Calculated properties

r²SCAN gives Ca2PbO4 (dicalcium lead tetraoxide) (Pbam, No. 55) an ε_∞ of 4.27, a min ω_opt(Γ) of 77 1/cm, a frequency of the highest optical mode at the Γ point (LO–TO splitting included) of 580 1/cm, a lowest IR-active phonon frequency of 84 1/cm and a static birefringence of 0.413.
r²SCAN predicts that LiHfS2 (R3m, No. 160) has a root mean square Fermi velocity of 6.28 10⁵ m/s, an ω_p,a of 5.18 eV, a ħω_p,b of 5.18 eV and a c-axis plasma frequency of 1.12 eV.
r2SCAN+rVV10 predicts that Ag2BeGeSe4 (I-4) has a K_0 of 62 GPa.
optB86b-vdW gives Nb3Se2 (I4/mmm, No. 139) a ΔE_f of -0.62 eV/atom.
r2SCAN with independent particles and HSE06's gap, where absorption reaches 1 per μm gives Bi6TiO8(PO4)2 (C2) (remark: 0.35 eV above the gap) a photon energy at which the absorption coefficient reaches 1 μm⁻¹ of 4.50 eV.
HSE06 predicts that MgGa2Te2Se2 (C2, No. 5) has a calculated bandgap of 2.32 eV.
Boltzmann equation in the hybrid HSE06+D3 predicts that Ho2SiI2 (R-3m) has a κ_L anisotropy (max/min) at room temperature from the HSE06 phonon BTE of 4.57, a coherence (tunnelling) conductivity normalised to total κ_L at room temperature (HSE06 + BTE) of 0.93 %, a HSE06-BTE average phonon linewidth normalized by frequency at room temperature of 0.71 %, a min. principal κ_L (300 K, BTE, HSE06) of 1.75 W/(m·K) and a HSE06 lattice thermal conductivity κ_lat at room temperature, averaged over x, y and z of 5.93 W/(m·K).
MPB, on r2SCAN with the gap of HSE06 predicts that rhombohedral sodium metaniobate (R3c, No. 161) has a minimum pitch between two waveguides at 450 nm of 641 nm.
r2SCAN+rVV10 with the gap of HSE06, with independent particles gives Ba5In4Te4S7 (Imm2, No. 44) a largest principal refractive index in the long-wavelength limit of 2.52 and an effective single-oscillator energy of 4.9 eV.
r²SCAN predicts that the (111) face of ZnAs (zinc monoarsenide) (Pbca, No. 61) has a valence band maximum below the vacuum level of 4.57 eV.
r²SCAN predicts that MgZr3Zn4 (I4/mmm, No. 139) has a K_0 of 101 GPa.
r2SCAN+rVV10 predicts that Li4F3 (R-3m, No. 166) has a net magnetization of 0.00 μB per atom.
HSE06 gives Al2TeSe2 (Cc, No. 9) a calculated smallest direct gap of 1.83 eV.
r2SCAN+rVV10 gives Ca3Nb2O8 (C2/m, No. 12) a ΔE_f of -3.16 eV/atom.
r²SCAN gives cubic Sc3In a ΔE_f of -0.36 eV/atom.
r2SCAN+U gives Mg8V5O16 (P1, No. 1) a crystal density of 3.98 g/cc and a ΔE vs. competing phases of 44 meV/atom.